DFT results

Fe2PtPd (I4/mmm) | PET-OMat-S (machine-learned potential) | single-crystal elastic constant C44: 105.0 GPa | Poisson's ratio (Hill): 0.283 | longitudinal wave velocity of the polycrystalline aggregate: 4.734 km s⁻¹ | transverse acoustic velocity v$_T$ in polycrystalline form: 2.605 km s⁻¹ | θ$_D$ from the mean sound velocity: 359.6 K
ordered Ga$_{0.5}$Al$_{0.5}$As$_{0.5}$Sb$_{0.5}$ (R3m, no. 160) | PET-MAD-S 1.6+D3(BJ) (machine-learned potential) | single-crystal elastic constant C44: 30.06 GPa
Al$_3$As$_2$Sb (P3m1, no. 156) | MACE-MPA-0 (machine-learned potential) | single-crystal elastic constant C44: 26.17 GPa | Poisson's ratio (Hill): 0.310 | estimated Vickers hardness (empirical correlation): 4.420 GPa | longitudinal wave velocity of the polycrystalline aggregate: 5.241 km s⁻¹ | transverse acoustic velocity v$_T$ in polycrystalline form: 2.752 km s⁻¹ | θ$_D$ from the mean sound velocity: 312.3 K
SnAl$_3$Pd$_4$ (R3, no. 146) | PET-MAD-S 1.6 (machine-learned potential) | single-crystal elastic constant C44: 51.90 GPa | Poisson's ratio (Hill): 0.325 | longitudinal wave velocity of the polycrystalline aggregate: 5.016 km s⁻¹ | transverse acoustic velocity v$_T$ in polycrystalline form: 2.552 km s⁻¹ | θ$_D$ from the mean sound velocity: 342.1 K